With DFT (PBEsol), we obtain for SnHfO4 in I4_1/a, no. 88 (lattice fixed to that of SnGeO4) a m_h* (harmonic average over directions) of 1.641 m₀.
With DFT (PBE), we obtain for a 2D form of GeBiInTe4 (strained +1% along both in-plane axes) (remark: doubtful) a m_h* (harmonic average over directions) of 0.365 m₀.
Calculations on GeZrO4 in R-3m, no. 166 with DFT (PBEsol) yield a m_h* (harmonic average over directions) of 0.967 m₀, an arithmetic mean of the Voigt and Reuss shear moduli of 63.76 GPa, a Hill Young's modulus E_H of 174.4 GPa, a single-crystal elastic constant C11 of 329.5 GPa and a single-crystal elastic constant C12 of 178.3 GPa.
With vdW-DF2, we obtain for GeSi2O6 in C2 (remark: doubtful) a m_h* (harmonic average over directions) of 3.443 m₀.
Calculations on BaSrHfZrO6 in P2/m, no. 10 (8 GPa) with DFT (PBE) yield a m_h* (harmonic average over directions) of 1.262 m₀.
Calculations on CdHgS2 in Cm, no. 8 (+1% [100] uniaxial strain) with AM05 yield a m_h* (harmonic average over directions) of 0.177 m₀, a total energy per atom referenced to zero strain of 0.370 meV per atom and an axial stress under uniaxial loading (tensile positive) of 0.472 GPa.
Calculations on K2CuBiBr6 in Fm-3m, no. 225 (4 GPa) with GLLB-SC yield a m_h* (harmonic average over directions) of 0.379 m₀.
Calculations on thortveitite-type In2Ge2O7 in C2/m with DFT (PBE) yield a m_h* (harmonic average over directions) of 1.313 m₀.
With LAK, we obtain for Ca2TiSiO6 in P4/mmm (remark: doubtful) a m_h* (harmonic average over directions) of 1.142 m₀.
Calculations on LiSbZr2O6 in C2/m, no. 12 with DFT (PBEsol) (remark: doubtful) yield a m_h* (harmonic average over directions) of 2.545 m₀.
With SCAN, we obtain for InGa4P5 in R3m, no. 160 (0.5 GPa) a m_h* (harmonic average over directions) of 0.279 m₀.
With DFT (r2SCAN), we obtain for InSc3O6 in Pm, no. 6 (remark: doubtful) a m_h* (harmonic average over directions) of 1.351 m₀.
With DFT (PBEsol), we obtain for Ag2GeO2 in C2/c, no. 15 (+3% [001] uniaxial strain) a m_h* (harmonic average over directions) of 0.855 m₀, a total energy per atom referenced to zero strain of 3.615 meV per atom and an axial stress under uniaxial loading (tensile positive) of 2.653 GPa.
With PBE+D3(BJ), we obtain for MgSnO2 in P4mm, no. 99 (lattice fixed to that of CdSnO2) (remark: doubtful) a m_h* (harmonic average over directions) of 1.064 m₀.
Calculations on Al3PAsSb in Cm, no. 8 with DFT (PBE) (remark: doubtful) yield a m_h* (harmonic average over directions) of 0.419 m₀.
Calculations on Cs2AgInCl6 double perovskite in Fm-3m (+4.5% biaxial strain in the (001) plane, other dimensions held) with DFT (PBEsol) yield a m_h* (harmonic average over directions) of 0.826 m₀, a total energy per atom referenced to zero strain of 18.61 meV per atom and a mean in-plane normal stress in the tension-positive convention of 1.805 GPa.
With GLLB-SC, we obtain for BaCaTi2O6 in P4/mmm (+4.5% biaxial strain in the (110) plane, other dimensions held) a m_h* (harmonic average over directions) of 1.421 m₀.
Calculations on Ge5SiN8 in R-3m, no. 166 with DFT (PBEsol) yield a m_h* (harmonic average over directions) of 0.744 m₀, an arithmetic mean of the Voigt and Reuss shear moduli of 179.3 GPa, a Hill Young's modulus E_H of 432.3 GPa, a single-crystal elastic constant C11 of 525.2 GPa and a single-crystal elastic constant C12 of 126.7 GPa.
Calculations on InGa3O6 in R3, no. 146 (ε_biax = -1.5% in the (0001) plane) with DFT (LDA) (remark: doubtful) yield a m_h* (harmonic average over directions) of 1.377 m₀.
Calculations on YScAlN3 in Imm2, no. 44 (ε_biax = +2.4% in the (001) plane) with mBJ yield a m_h* (harmonic average over directions) of 0.490 m₀.
Calculations on BeZnSnGeP4 in I-4 (+1.5% shear strain between [001] and [110]) with DFT (PBEsol) yield a m_h* (harmonic average over directions) of 0.225 m₀, a total energy per atom referenced to zero strain of 0.878 meV per atom and a τ of 0.961 GPa.
Calculations on Sc3AlN4 in Pm, no. 6 with DFT (PBE) yield a m_h* (harmonic average over directions) of 0.414 m₀.
Calculations on alpha-GeTe in R3m (+1.5% biaxial strain in the (0001) plane, other dimensions held) with DFT (PBEsol) yield a m_h* (harmonic average over directions) of 0.168 m₀, a total energy per atom referenced to zero strain of 4.241 meV per atom and a mean in-plane normal stress in the tension-positive convention of 1.759 GPa. In experiments on GeTe (R3m), the hole mass is 0.3 m_e (2e+20 carriers per cm³, density-of-states).
Calculations on WMoS2Se2 in P-6m2 (+1.5% uniaxial strain along [1-100]) with GFN1-xTB (tight binding) yield a m_h* (harmonic average over directions) of 1.024 m₀, a total energy per atom referenced to zero strain of 1.952 meV per atom and an axial stress under uniaxial loading (tensile positive) of 2.256 GPa.